DFT results

Ti2Co2Cu(1 0 0) in P4/mbm, thickness t = 10.0 Å
functional: HSE06
computed band gap: 0.0 eV